Calculated properties

crystal; functional; remark; result
a single Mo adatom on Cu(100) with Si in a quarter of its top layer; transition-state theory on PBEsol with r²SCAN+rVV10's prefactor; "not checked against measurements; the adatom is metastable, as it's lower once it enters or rearranges the surface; functionals disagree on its spin; the added element's arrangement is assumed; the prefactor is assumed, and may be tenfold off"; "kex per path, adatom ↔ surface atom (T = 25 °C) 3.6e+10 s⁻¹; kex per path, adatom ↔ surface atom (T = 100 °C) 9.1e+10 s⁻¹"
single W adatom on W(110) with 25% of the surface-layer atoms replaced by Pd; transition-state theory on PBEsol with r²SCAN+rVV10's prefactor; "not checked against measurements; the added element's arrangement is assumed; the prefactor is assumed, and may be tenfold off"; "kex per path, adatom ↔ surface atom (T = 25 °C) 0.00011 s⁻¹; kex per path, adatom ↔ surface atom (T = 100 °C) 0.21 s⁻¹; kex per path, adatom ↔ surface atom (T = 250 °C) 1100 s⁻¹; kex per path, adatom ↔ surface atom (T = 400 °C) 120000 s⁻¹"